dissociative electron attachment to gas-phase Ru(CO) giving Ru⁻ + CO by CCSD(T)//ωB97X-D3(BJ) (remark: not checked against measurements; an atom's spin-orbit lowering may be too small) -> E_th (thermochemical, 0 K) 0.89 eV